{"compound": "one CO2 molecule on free-standing monolayer h-BN with a 16-atom hole (four rings, fused as in pyrene) whose 10 rim atoms each carry one H", "system": "the relaxed defect's two sides differ, and one is called the upper, at the transition state for passing through", "method": "r²SCAN+rVV10", "height of its centre of mass above the sheet's mid-plane [Å]": -1.02, "radial distance of the mass center from the surface normal through the defect center [angstrom]": 0.67, "θ_tilt of the molecular axis from the sheet normal [degrees]": 36, "atoms-in-molecules (AIM) net charge of the molecule [e]": -0.01, "smallest separation between oxygen in the molecule and hydrogen in the sheet [angstrom]": 2.40, "largest C-O bond length in the molecule [angstrom]": 1.170}